First-principles data

3C-carborundum (#216), C-site Cu, 1 × 10²⁰ cm⁻³ defects in the +2 charge state, 1 unpaired electron each, excluding scattering by free carriers; HSE06 (partly with r²SCAN force constants) + T-matrix and Boltzmann transport (remark: the same calculation in r2SCAN missed its lab check on dopants that give free carriers; the defect's scattering is probably a little low; leaves out scattering by the defect's spin or reorientation; may not be converged in the phonon mesh; rough, as its electronic state depends on the k-points); phonon thermal conductivity degradation (T = 300 K): 73 %; defect contribution to the thermal resistivity at 300 K: 5.0 m K/kW
diamond cubic Si (Fd-3m), interstitial Co, charge +1, 2 unpaired electrons, no free-carrier scattering, 1e20 defects/cm³; HSE06 (partly with r²SCAN force constants) + T-matrix and Boltzmann transport (remark: the same calculation in r2SCAN missed its lab check on dopants that give free carriers; leaves out scattering by the defect's spin or reorientation); phonon thermal conductivity degradation (T = 300 K): 46 %; defect contribution to the thermal resistivity at 300 K: 4.8 m K/kW
ZnInGaO$_{4}$ (IGZO) (#160), O-site As, ordered model, O site with 1 Ga and 3 Zn neighbors, q = -1, defect density 1e20 cm⁻³, without phonon-carrier scattering, isotropic average; PBEsol (partly with r²SCAN force constants) + T-matrix and Boltzmann transport (remark: the same calculation in r2SCAN missed its lab check on dopants that give free carriers; the defect's scattering is probably a little low; the change in the bonds probably reaches beyond the atoms calculated; the real, disordered material conducts heat much less well; probably a little high, from the phonon mesh); phonon thermal conductivity degradation (T = 300 K): 29 %; defect contribution to the thermal resistivity at 300 K: 18 m K/kW
α-Ga2O3 (R-3c), P on O's site, charge +5, P relaxed off the site, like an interstitial beside a vacancy, no free-carrier scattering, 1e20 defects/cm³, averaged over directions; PBEsol (partly with r²SCAN force constants) + T-matrix and Boltzmann transport (remark: the same calculation in r2SCAN missed its lab check on dopants that give free carriers; the defect's scattering is probably a little low); phonon thermal conductivity degradation (T = 300 K): 39 %; defect contribution to the thermal resistivity at 300 K: 41 m K/kW
AlN (aluminium nitride), Al-site Pt, defect conc. 1E20/cm3, q = +1, 2 unpaired e⁻, directional avg., excl. free-carrier scattering; PBEsol (partly with r²SCAN force constants) + T-matrix and Boltzmann transport (remark: the same calculation in r2SCAN missed its lab check on dopants that give free carriers; the defect's scattering is probably a little low; leaves out scattering by the defect's spin or reorientation); phonon thermal conductivity degradation (T = 300 K): 69 %; defect contribution to the thermal resistivity at 300 K: 7.2 m K/kW
monoclinic HfO2 (P21/c), As on O's site, threefold O site, charge +1, As relaxed off the site, like an interstitial beside a vacancy, no free-carrier scattering, 1e20 defects/cm³, averaged over directions; HSE06 (partly with r²SCAN force constants) + T-matrix and Boltzmann transport (remark: the same calculation in r2SCAN missed its lab check on dopants that give free carriers; the defect's scattering is probably a little low; the host's anharmonic force constants fit less well than usual); phonon thermal conductivity degradation (T = 300 K): 28 %; defect contribution to the thermal resistivity at 300 K: 30 m K/kW
zinc-blende ZnSe (F-43m), Si on Zn's site, charge +2, no free-carrier scattering, 1e20 defects/cm³; r²SCAN + T-matrix and Boltzmann transport (remark: this method missed its lab check on dopants that give free carriers; the defect's scattering is probably a little low); phonon thermal conductivity degradation (T = 300 K): 25 %; defect contribution to the thermal resistivity at 300 K: 19 m K/kW
ZnTe (F-43m), vacancy on Zn's site, charge -2, no free-carrier scattering, 1e20 defects/cm³; HSE06 (partly with r²SCAN force constants) + T-matrix and Boltzmann transport (remark: the same calculation in r2SCAN missed its lab check on dopants that give free carriers; the defect's scattering is probably a little low; a lower structure may have been missed; this charge state may not be the stable one); phonon thermal conductivity degradation (T = 300 K): 50 %; defect contribution to the thermal resistivity at 300 K: 56 m K/kW
InP (indium monophosphide), In-site Ni, defect conc. 1E20/cm3, q = -1, 2 unpaired e⁻, excl. free-carrier scattering; PBEsol (partly with r²SCAN force constants) + T-matrix and Boltzmann transport (remark: the same calculation in r2SCAN missed its lab check on dopants that give free carriers; the defect's scattering is probably a little low; leaves out scattering by the defect's spin or reorientation; from a small supercell, whose images affect the defect strongly; sensitive to a small gap between the defect's levels); phonon thermal conductivity degradation (T = 300 K): 76 %; defect contribution to the thermal resistivity at 300 K: 61 m K/kW
C (Fd-3m), interstitial Li, neutral, 1 unpaired electron, 1e20 defects/cm³; PBEsol (partly with r²SCAN force constants) + T-matrix and Boltzmann transport (remark: the same calculation in r2SCAN missed its lab check; leaves out scattering by the defect's spin or reorientation; from a small supercell, whose images affect the defect strongly); phonon thermal conductivity degradation (T = 300 K): 58 %; defect contribution to the thermal resistivity at 300 K: 0.61 m K/kW
c-boron nitride, C interstitial, 1 × 10²⁰ cm⁻³ defects in the -1 charge state, 1 unpaired electron each, excluding scattering by free carriers; HSE06 (partly with r²SCAN force constants) + T-matrix and Boltzmann transport (remark: the same calculation in r2SCAN missed its lab check on dopants that give free carriers; the defect's scattering is probably a little low; leaves out scattering by the defect's spin or reorientation; from a small supercell, whose images affect the defect strongly); phonon thermal conductivity degradation (T = 300 K): 54 %; defect contribution to the thermal resistivity at 300 K: 1.3 m K/kW
wurtzite BeO (P63mc), P on Be's site, charge +1, no free-carrier scattering, 1e20 defects/cm³, averaged over directions; HSE06 (partly with r²SCAN force constants) + T-matrix and Boltzmann transport (remark: the same calculation in r2SCAN missed its lab check on dopants that give free carriers; the defect's scattering is probably a little low; from a small supercell, whose images affect the defect strongly); phonon thermal conductivity degradation (T = 300 K): 69 %; defect contribution to the thermal resistivity at 300 K: 5.7 m K/kW
MgO (magnesium monoxide), Mg-site Pb, [defect] = 1×10²⁰ cm⁻³, q = +2, ignoring scattering from mobile carriers; PBEsol (partly with r²SCAN force constants) + T-matrix and Boltzmann transport (remark: the same calculation in r2SCAN missed its lab check on dopants that give free carriers; the defect's scattering is probably a little low); phonon thermal conductivity degradation (T = 300 K): 37 %; defect contribution to the thermal resistivity at 300 K: 11 m K/kW
GaP (gallium monophosphide), As interstitial, [defect] = 1×10²⁰ cm⁻³, q = -1, ignoring scattering from mobile carriers; PBEsol (partly with r²SCAN force constants) + T-matrix and Boltzmann transport (remark: the same calculation in r2SCAN missed its lab check on dopants that give free carriers; the defect's scattering is probably a little low; from a small supercell, whose images affect the defect strongly); phonon thermal conductivity degradation (T = 300 K): 78 %; defect contribution to the thermal resistivity at 300 K: 38 m K/kW
InN (indium mononitride), In-site W, defect charge +3, conc. 1E20 cm-3, w/o free-carrier scattering, directional avg.; r²SCAN + T-matrix and Boltzmann transport (remark: this method missed its lab check on dopants that give free carriers; the defect's scattering is probably a little low); phonon thermal conductivity degradation (T = 300 K): 57 %; defect contribution to the thermal resistivity at 300 K: 11 m K/kW
rutile GeO2 (P42/mnm), W on Ge's site, charge +2, no free-carrier scattering, 1e20 defects/cm³, averaged over directions; r²SCAN + T-matrix and Boltzmann transport (remark: this method missed its lab check on dopants that give free carriers; the defect's scattering is probably a little low); phonon thermal conductivity degradation (T = 300 K): 33 %; defect contribution to the thermal resistivity at 300 K: 9.3 m K/kW
zinc blende boron monophosphide (#216), N interstitial, [defect] = 1×10²⁰ cm⁻³, q = -1, ignoring scattering from mobile carriers; HSE06 (partly with r²SCAN force constants) + T-matrix and Boltzmann transport (remark: the same calculation in r2SCAN missed its lab check on dopants that give free carriers; may not be converged in the phonon mesh; from a small supercell, whose images affect the defect strongly; rough, as an atom is too loosely held to be harmonic); phonon thermal conductivity degradation (T = 300 K): 48 %; defect contribution to the thermal resistivity at 300 K: 1.7 m K/kW